LDA on PBEsol geometries gives randomly placed V atoms on Ru sites in Ru (P63/mmc) (3.1 per 100 lattice sites) a density of states at the Fermi level of 0.81 states/(eV atom). HSE06 ΔSCF on r2SCAN+rVV10 geometries gives a C atom (in C8H25N4Sn; bonded to 3 H and N; 1.7 Å above the adsorbate-free surface's top heavy atom; one of 6 alike) of reacted Sn(NMe2)4 (turned into C8H25N4Sn (with H from the slab, on Hf and N)) on aminated monoclinic HfO$_{2}$(001) (bridging NH$_{2}$: 3.8 nm⁻², bridging OH: 3.8 nm⁻²) (at a coverage of 0.95/nm²) (remark: not checked against measurements; the surface is metastable, as it has a lower form; other products may be lower) a XPS chemical shift of C 1s relative to carbon bonded to 3 H and N in gaseous tetrakis(dimethylamino)tin of -1.32 eV. r2SCAN+rVV10 predicts that tetragonal (P42/nmc) ZrO2 with Mg on 6.25% of the cation sites and W on 6.25% of the cation sites (stress-free, one quasi-random Zr28Mg2W2O64 cell) (remark: the tetragonal cell is distorted, and is tetragonal only on average) has an effective coordination number (ECN) of O of 3.0 and an average length of bonds to O of 2.105 Å. HSE06 predicts that the ($\mathrm{Mn_{Ga}}$ + $\mathrm{Sc_{Ga}}$) complex in wurtzite GaN (P6$_{3}$mc) (charge 0, spin 2, about Cs symmetry, nucleus: Ga with 4 N at 1.94 to 1.95 Å, 3.28 Å from the atom with the most spin, mean of 2 alike) (remark: the isotropic part lacks core polarization) has a principal value of A(⁶⁹Ga) closest to zero of 10.4 MHz, a middle principal value of A(⁶⁹Ga) by magnitude of 11.1 MHz and a ⁶⁹Ga A-tensor eigenvalue of largest magnitude of 12.9 MHz. optB88-vdW//rev-vdW-DF2 predicts that Si$_{3}$H$_{8}$(ads) → SiH$_{3}$SiH$_{2}$SiH$_{2}$(ads) + H(ads) on acac-precovered (2.6 nm⁻²) Co/Si-terminated CoSi(100) (1.56 nm² cell, acac: acetylacetonate) (remark: the same calculation in rev-vdW-DF2 missed its lab check on clean surfaces' barriers) has a reverse activation energy relative to the separately adsorbed products of 0.32 eV and a transition-state level on the energy profile, with the gas-phase reactant as zero of -0.84 eV. r2SCAN gives copper iodide (CuI) (F-43m) (under [110] uniaxial tensile stress) a transverse strain along [001] at 15% tensile strain of -11.5 %. DD-RSH-CAM gives a $\mathrm{Bi_{Se}}$ center in wurtzite CdSe (P6$_{3}$mc) (remark: a charge may not be stable; a further charge may be stable; this method missed its lab check) a most positive thermodynamically stable charge state of 5 e. PW6B95-D3(BJ)//ωB97X-D3(BJ) predicts that the reactant adduct in the vapor-phase ligand-exchange step HfH$_{2}$(CH$_{3}$O)$_{2}$ + AlH$_{3}$ → HfH$_{3}$(CH$_{3}$O) + AlH$_{2}$(CH$_{3}$O) (total electron spin 0) (remark: not checked against measurements) has a ΔH_298 with respect to the isolated reactants of -154.9 kJ mol⁻¹. RPBE on r2SCAN+rVV10 geometries predicts that Y adatom on a free-standing 1H-MoSe$_{2}$ monolayer with two neighbouring V_Se2 column vacancies, top and bottom Se missing in each (remark: the same calculation in r2SCAN+rVV10 missed its lab check; the highest hop lies on one face, not in the crossing) has an energy at the top of the pass-through barrier, relative to the atom far from the sheet of -4.34 eV and a relative energy of the pass-through transition state (zero: adatom on pristine sheet) of -2.94 eV. PBEsol predicts that a 2-atom Zn cluster on bare Ge(100), with buckled dimers (p(2×2)) (lowest form found, unreacted with the surface) (remark: the same calculation in r2SCAN+rVV10 missed its lab check; may include a change of the surface itself) has a per-atom dissociation energy of the supported cluster into isolated adatoms of 0.18 eV, a ΔE for detaching one adatom to infinite separation on the surface of 0.35 eV, an energy per atom relative to the bulk metal of 0.33 eV and a per-atom atomization energy of the supported cluster, to free atoms and the bare surface of 1.25 eV. PBEsol predicts that perovskite BaTiO3 with 2 K for Ba and 2 Nb for Ti in 8 formula units (one quasi-random cell, stress-free, space group Cm, pseudocubic axes a ≤ b ≤ c) (remark: not checked against measurements) has a lattice parameter along the a axis of 3.981 Å, a b lattice parameter of 3.981 Å, a unit-cell edge length c of 4.033 Å, a volume per formula unit of 63.93 Å3, an average bond angle at the anions bridging octahedra of 172.9 ° and a largest absolute difference between a cell angle and 90° of 0.1 °. r2SCAN gives an O atom (bonded to 1 Ga and 2 Zn; 1.52 Å from the defect) at interstitial H (charge +1; as a hydroxyl; nearest metals Ga at 2.2 Å, Ga at 2.4 Å, Zn at 2.5 Å, Zn at 2.7 Å and Zn at 2.9 Å) in amorphous Ga-Zn mixed oxide with a molar Ga-to-Zn ratio of 1:2 (remark: not checked against measurements; a learned potential made the glass; without the cell's charged background, about 0.2 eV higher per unit of positive charge; with the core hole its sign may differ) an initial-state chemical shift of the O 1s binding energy from its mean in the defect-free film of -0.04 eV and an initial-state ΔBE(O 1s) vs. the same atom without the defect of 0.63 eV.